Calculated properties

* amorphous Ga-Zn oxide (Ga:Zn = 1:5), O atom (bonded to 4 Zn; 3.00 Å from the defect) at an O vacancy holding one H (charge +1; as H on metal; the missing O was bonded to 1 Ga and 2 Zn; nearest metals Ga at 1.8 Å, Zn at 1.9 Å, Zn at 2.4 Å, Zn at 3.3 Å and Zn at 3.6 Å): r²SCAN (remark: not checked against measurements; a learned potential made the glass; without the cell's charged background, about 0.2 eV higher per unit of positive charge; with the core hole its sign may differ) initial-state O 1s binding energy relative to the average for oxygen in the defect-free film 0.27 eV, initial-state O 1s core-level shift (CLS) from the same atom's binding energy in the pristine structure 0.53 eV
* amorphous InGaZnO4 (cooled at 270 K/ps), O atom (bonded to 1 In, 2 Ga and 1 Zn; 2.61 Å from the defect) at an O vacancy with one H 2.3 Å away (charge -1; as H on metal; the missing O was bonded to 2 In and 2 Zn; the metals nearest to the vacant site are Zn at 1.6 Å, In at 1.8 Å, Zn at 1.9 Å, In at 2.3 Å and Ga at 3.4 Å): r²SCAN (remark: not checked against measurements; a learned potential made the glass; it may ionize in a larger cell; metals trap two of the electrons, and in HSE06 such forms are almost never as stable as charge +1; without the cell's charged background, about 0.2 eV higher per unit of positive charge; with the core hole its sign may differ) initial-state O 1s binding energy relative to the average for oxygen in the defect-free film 0.13 eV, initial-state O 1s core-level shift (CLS) from the same atom's binding energy in the pristine structure 0.04 eV
* amorphous In-Ga-Zn oxide (In:Ga:Zn = 1:3:6), O atom (neighbours Ga at 1.84 Å (which has 4 O), Zn at 1.87 Å (4 O), Ga at 1.93 Å (3 O); 2.63 Å from the defect) at an O vacancy holding one H (charge -1; as H on metal; the missing O was bonded to 2 Ga and 2 Zn; nearest metals Zn at 1.8 Å, Zn at 2.2 Å, Ga at 2.7 Å, Ga at 3.1 Å and Ga at 3.4 Å): r²SCAN (remark: not checked against measurements; a learned potential made the glass; it may ionize in a larger cell; metals trap two of the electrons, and in HSE06 such forms are almost never as stable as charge +1; without the cell's charged background, about 0.2 eV higher per unit of positive charge; with the core hole its sign may differ) initial-state O 1s binding energy relative to the average for oxygen in the defect-free film 0.05 eV, initial-state O 1s core-level shift (CLS) from the same atom's binding energy in the pristine structure -1.00 eV
* amorphous indium gallium zinc oxide with an atomic ratio of In:Ga:Zn = 1:1:2, O atom (bonded to 1 Ga and 2 Zn; 3.52 Å from the defect) at an O vacancy (charge 0; the missing O was bonded to 1 In, 1 Ga and 2 Zn; nearest metals Ga at 1.6 Å, In at 1.6 Å, Zn at 2.7 Å, Zn at 2.9 Å and Ga at 3.1 Å): r²SCAN (remark: not checked against measurements; a learned potential made the glass; with the core hole its sign may differ) initial-state O 1s binding energy relative to the average for oxygen in the defect-free film -0.08 eV, initial-state O 1s core-level shift (CLS) from the same atom's binding energy in the pristine structure 0.19 eV
* non-crystalline Ga-Zn oxide of metal composition Ga:Zn = 5:1, O atom (neighbours Zn at 1.89 Å (which has 3 O), Ga at 1.91 Å (5 O), Ga at 1.94 Å (6 O)), defect-free quenched configuration #6: r²SCAN (remark: not checked against measurements; a learned potential made the glass) initial-state O 1s binding energy relative to the average for oxygen in the defect-free film -1.05 eV
* non-crystalline In-Ga oxide of metal composition In:Ga = 1:2, O atom (bonded to 1 In and 2 Ga; 3.64 Å from the defect) at an O vacancy (charge +2; the missing O was bonded to 1 In and 2 Ga; nearest metals Ga at 1.7 Å, Ga at 2.0 Å, In at 2.5 Å, Ga at 3.0 Å and Ga at 3.0 Å): r²SCAN (remark: not checked against measurements; a learned potential made the glass; without the cell's charged background, about 0.2 eV higher per unit of positive charge; with the core hole its sign may differ) initial-state O 1s binding energy relative to the average for oxygen in the defect-free film 0.33 eV, initial-state O 1s core-level shift (CLS) from the same atom's binding energy in the pristine structure 0.01 eV
* non-crystalline Ga-Zn oxide of metal composition Ga:Zn = 1:2, O atom (neighbours Zn at 1.93 Å (which has 3 O), Zn at 1.95 Å (4 O), Zn at 1.98 Å (5 O), Zn at 2.01 Å (4 O); 2.67 Å from the defect) at an O vacancy holding one H (charge -1; as H on metal; the missing O was bonded to 1 Ga and 3 Zn; nearest metals Zn at 1.8 Å, Zn at 1.9 Å, Ga at 2.3 Å, Zn at 2.4 Å and Zn at 3.3 Å): r²SCAN (remark: not checked against measurements; a learned potential made the glass; metals trap two of the electrons, and in HSE06 such forms are almost never as stable as charge +1; includes a lasting rearrangement of the glass; without the cell's charged background, about 0.2 eV higher per unit of positive charge; with the core hole its sign may differ) initial-state O 1s binding energy relative to the average for oxygen in the defect-free film -0.36 eV, initial-state O 1s core-level shift (CLS) from the same atom's binding energy in the pristine structure 0.34 eV
* non-crystalline In-Zn oxide of metal composition In:Zn = 1:2, O atom (of a hydroxyl; neighbours Zn at 2.01 Å (which has 4 O), Zn at 2.11 Å (4 O), In at 2.21 Å (6 O); H at 0.975 Å; 0.98 Å from the defect) at interstitial H (charge -1; as a hydroxyl; nearest metals In at 2.4 Å, Zn at 2.5 Å, Zn at 2.5 Å, In at 2.6 Å and Zn at 3.4 Å): r²SCAN (remark: not checked against measurements; a learned potential made the glass; it may ionize in a larger cell; metals trap two of the electrons, and in HSE06 such forms are almost never as stable as charge +1; without the cell's charged background, about 0.2 eV higher per unit of positive charge; with the core hole its sign may differ) initial-state O 1s binding energy relative to the average for oxygen in the defect-free film 1.21 eV, initial-state O 1s core-level shift (CLS) from the same atom's binding energy in the pristine structure 0.47 eV
* amorphous indium gallium zinc oxide with an atomic ratio of In:Ga:Zn = 10:1:1, O atom (bonded to 4 In; 3.74 Å from the defect) at an O vacancy holding one H (charge +1; as H on metal; the missing O was bonded to 1 In, 1 Ga and 1 Zn; nearest metals Ga at 1.8 Å, Zn at 2.0 Å, In at 2.2 Å, In at 3.3 Å and In at 3.7 Å): r²SCAN (remark: not checked against measurements; a learned potential made the glass; the structure isn't a minimum in HSE06; without the cell's charged background, about 0.2 eV higher per unit of positive charge; with the core hole its sign may differ) initial-state O 1s binding energy relative to the average for oxygen in the defect-free film 0.27 eV, initial-state O 1s core-level shift (CLS) from the same atom's binding energy in the pristine structure 0.02 eV
* non-crystalline In-Zn oxide of metal composition In:Zn = 1:3, O atom (bonded to 3 In and 1 Zn; 2.75 Å from the defect) at interstitial H (charge +1; as a hydroxyl; nearest metals Zn at 2.3 Å, In at 2.5 Å, In at 2.5 Å, In at 2.7 Å and In at 2.8 Å): r²SCAN (remark: not checked against measurements; a learned potential made the glass; without the cell's charged background, about 0.2 eV higher per unit of positive charge; with the core hole its sign may differ) initial-state O 1s binding energy relative to the average for oxygen in the defect-free film 0.05 eV, initial-state O 1s core-level shift (CLS) from the same atom's binding energy in the pristine structure 0.41 eV
* non-crystalline In-Ga oxide of metal composition In:Ga = 2:1, O atom (bonded to 3 In and 1 Ga; 3.49 Å from the defect) at an O vacancy holding two H (charge +2; as one H on metal and a hydroxyl; the missing O was bonded to 1 In and 2 Ga; nearest metals Ga at 2.0 Å, Ga at 2.1 Å, In at 2.4 Å, In at 3.0 Å and Ga at 3.7 Å): r²SCAN (remark: not checked against measurements; a learned potential made the glass; without the cell's charged background, about 0.2 eV higher per unit of positive charge; with the core hole its sign may differ) initial-state O 1s binding energy relative to the average for oxygen in the defect-free film 0.59 eV, initial-state O 1s core-level shift (CLS) from the same atom's binding energy in the pristine structure 0.38 eV
* amorphous indium gallium zinc oxide with an atomic ratio of In:Ga:Zn = 3:2:1, O atom (bonded to 2 Ga and 1 Zn; 3.32 Å from the defect) at an O vacancy (charge +2; the missing O was bonded to 2 In, 1 Ga and 1 Zn; nearest metals Ga at 2.0 Å, In at 2.1 Å, Zn at 2.2 Å, In at 2.2 Å and In at 3.4 Å): r²SCAN (remark: not checked against measurements; a learned potential made the glass; without the cell's charged background, about 0.2 eV higher per unit of positive charge; with the core hole its sign may differ) initial-state O 1s binding energy relative to the average for oxygen in the defect-free film 0.43 eV, initial-state O 1s core-level shift (CLS) from the same atom's binding energy in the pristine structure 0.14 eV
* non-crystalline In-Zn oxide of metal composition In:Zn = 1:1, O atom (bonded to 3 In and 1 Zn; 2.71 Å from the defect) at an O vacancy holding two H (charge 0; as two H on metals; the missing O was bonded to 3 In; nearest metals In at 1.9 Å, In at 2.3 Å, In at 2.4 Å, Zn at 3.2 Å and Zn at 3.3 Å): r²SCAN (remark: not checked against measurements; a learned potential made the glass; includes a lasting rearrangement of the glass; with the core hole its sign may differ) initial-state O 1s binding energy relative to the average for oxygen in the defect-free film -0.11 eV, initial-state O 1s core-level shift (CLS) from the same atom's binding energy in the pristine structure -0.26 eV
* amorphous indium gallium zinc oxide with an atomic ratio of In:Ga:Zn = 2:1:3, O atom (bonded to 2 Ga and 1 Zn; 3.35 Å from the defect) at an O vacancy (charge 0; the missing O was bonded to 2 In, 1 Ga and 1 Zn; nearest metals In at 1.7 Å, Zn at 1.9 Å, Ga at 2.1 Å, In at 2.7 Å and Zn at 3.7 Å): r²SCAN (remark: not checked against measurements; a learned potential made the glass; with the core hole its sign may differ) initial-state O 1s binding energy relative to the average for oxygen in the defect-free film 0.57 eV, initial-state O 1s core-level shift (CLS) from the same atom's binding energy in the pristine structure 0.12 eV
* amorphous indium gallium zinc oxide with an atomic ratio of In:Ga:Zn = 3:1:1, O atom (bonded to 3 In; to 4 In without the defect; 3.31 Å from the defect) at an O vacancy with one H 2.7 Å away (charge -1; as H on metal; the missing O was bonded to 4 In; the metals nearest to the vacant site are In at 1.9 Å, In at 2.3 Å, In at 2.6 Å, In at 2.7 Å and In at 2.8 Å): r²SCAN (remark: not checked against measurements; a learned potential made the glass; it may ionize in a larger cell; metals trap two of the electrons, and in HSE06 such forms are almost never as stable as charge +1; without the cell's charged background, about 0.2 eV higher per unit of positive charge; with the core hole its sign may differ) initial-state O 1s binding energy relative to the average for oxygen in the defect-free film -0.35 eV, initial-state O 1s core-level shift (CLS) from the same atom's binding energy in the pristine structure -0.31 eV
* non-crystalline Ga-Zn oxide of metal composition Ga:Zn = 1:1, O atom (bonded to 1 Ga and 2 Zn; 3.34 Å from the defect) at an O vacancy (charge +2; the missing O was bonded to 4 Zn; nearest metals Zn at 2.3 Å, Zn at 2.5 Å, Zn at 2.7 Å, Zn at 2.7 Å and Ga at 3.3 Å): r²SCAN (remark: not checked against measurements; a learned potential made the glass; without the cell's charged background, about 0.2 eV higher per unit of positive charge; with the core hole its sign may differ) initial-state O 1s binding energy relative to the average for oxygen in the defect-free film -0.10 eV, initial-state O 1s core-level shift (CLS) from the same atom's binding energy in the pristine structure 0.31 eV